DFT results

- F⁻ binding to [CuF(H₂O)₅]⁺ in water (giving [CuF₂(H₂O)₄] + H₂O): r²SCAN-D4/SMD//B3LYP-D4 with 12 explicit outer waters (remark: the same calculation in ωB97M-V/SMD missed its lab check; the method's mean absolute error on like measurements is 1.9 log units; a structure keeps a stray imaginary mode) log stability constant (log₁₀ K) at 25 °C -1.6
- formation of the neutral complex [Ba(C₂H₆O₇P₂)(H₂O)₆] from [Ba(H₂O)₉]²⁺ and C₂H₆O₇P₂²⁻ with release of 3 H₂O in aqueous solution, ligand, in any protonation state: 1-hydroxyethane-1,1-diphosphonate: PBE0-D3(BJ)/SMD//B3LYP-D4 with no outer waters (remark: the same calculation in ωB97M-V/SMD missed its lab check; the method's mean absolute error on like measurements is 8.8 log units) log stability constant (log₁₀ K) at 25 °C 9.8
- formation of [CuF(H₂O)₅]⁺ from [Cu(H₂O)₆]²⁺ and F⁻ in water with loss of H₂O: PBE0-D3(BJ)/SMD//B3LYP-D4 with 12 explicit outer waters (remark: the same calculation in ωB97M-V/SMD missed its lab check; the method's mean absolute error on like measurements is 2.2 log units) log stability constant (log₁₀ K) at 25 °C 2.6
- formation of [Fe(H₂NSO₃)(H₂O)₅]²⁺ from [Fe(H₂O)₆]³⁺ and H₂NSO₃⁻ in aqueous solution with release of H₂O, ligand, in any protonation state: sulfamate: PBE0-D3(BJ)/SMD//B3LYP-D4 with 12 explicit outer waters (remark: the same calculation in ωB97M-V/SMD missed its lab check; the method's mean absolute error on like measurements is 2.2 log units) log stability constant (log₁₀ K) at 25 °C 0.1
- displacement of one H₂O from [Ni(H₂O)₆]²⁺(aq) by C₄H₄O₆²⁻(aq) to form [Ni(C₄H₄O₆)(H₂O)₅](aq), ligand, in any protonation state: L-tartrate: ωB97M-V/SMD//B3LYP-D4 with no outer waters (remark: this method missed its lab check; the method's mean absolute error on like measurements is 8.1 log units) log stability constant (log₁₀ K) at 25 °C 10.2, standard molar Gibbs energy of reaction at 25 °C -58.1 kJ/mol
- formation of [Ru(C₃H₄N₂)(OH)(H₂O)₄]²⁺ from [Ru(H₂O)₆]³⁺ and C₃H₃N₂⁻ in aqueous solution with release of H₂O, ligand, in any protonation state: imidazole: PBE0-D3(BJ)/SMD//B3LYP-D4 with 12 explicit outer waters (remark: the same calculation in ωB97M-V/SMD missed its lab check; the method's mean absolute error on like measurements is 2.2 log units) log stability constant (log₁₀ K) at 25 °C 26.1
- the aqueous equilibrium [Pb(H2O)6]²⁺ + NH3 ⇌ [Pb(NH3)(H2O)5]²⁺ + H2O: ωB97M-V/SMD//B3LYP-D4 with 12 explicit outer waters (remark: this method missed its lab check; the method's mean absolute error on like measurements is 1.8 log units) log stability constant (log₁₀ K) at 25 °C 3.7, standard molar Gibbs energy of reaction at 25 °C -21.3 kJ/mol
- [Cu(H₂O)₄]⁺(aq) + CN⁻(aq) ⇌ [Cu(CN)(H₂O)₃](aq) + H₂O, ligand, in any protonation state: cyanide: ωB97M-V/SMD//B3LYP-D4 with 12 explicit outer waters (remark: this method missed its lab check; the method's mean absolute error on like measurements is 1.8 log units) log stability constant (log₁₀ K) at 25 °C 13.2, standard molar Gibbs energy of reaction at 25 °C -75.5 kJ/mol
- reaction [Cu(C₂H₃O₂)(H₂O)₅]⁺ + C₂H₃O₂⁻ ⇌ [Cu(C₂H₃O₂)₂(H₂O)₃] + 2 H₂O in aqueous solution, ligand, in any protonation state: acetate: r²SCAN-D4/SMD//B3LYP-D4 with 12 explicit outer waters (remark: the same calculation in ωB97M-V/SMD missed its lab check; the method's mean absolute error on like measurements is 1.9 log units) log stability constant (log₁₀ K) at 25 °C 3.0
- [Mn(NH₃)₂(H₂O)₄]²⁺(aq) + NH₃(aq) ⇌ [Mn(NH₃)₃(H₂O)₃]²⁺(aq) + H₂O: LC-ωPBE-D3(BJ)/SMD//B3LYP-D4 with no outer waters (remark: the same calculation in ωB97M-V/SMD missed its lab check; the method's mean absolute error on like measurements is 8.8 log units) log stability constant (log₁₀ K) at 25 °C 2.9
- formation of [Al(C₂F₃O₂)(H₂O)₅]²⁺ from [Al(H₂O)₆]³⁺ and C₂F₃O₂⁻ in aqueous solution with release of H₂O, ligand, in any protonation state: trifluoroacetate: PBE0-D3(BJ)/SMD//B3LYP-D4 with no outer waters (remark: the same calculation in ωB97M-V/SMD missed its lab check; the method's mean absolute error on like measurements is 8.8 log units) log stability constant (log₁₀ K) at 25 °C 6.8
- the aqueous equilibrium [Hf(H2O)8]⁴⁺ + F⁻ ⇌ [HfF(H2O)7]³⁺ + H2O: ωB97M-V/SMD//B3LYP-D4 with no outer waters (remark: this method missed its lab check; the method's mean absolute error on like measurements is 8.1 log units) log stability constant (log₁₀ K) at 25 °C 27.6, standard molar Gibbs energy of reaction at 25 °C -157.5 kJ/mol